Computed values

Calculations on Cd5Se8Tl2 (space group I-4m2, No. 119) with G0W0 with spin-orbit coupling yield a calculated band-gap energy of 1.14 eV.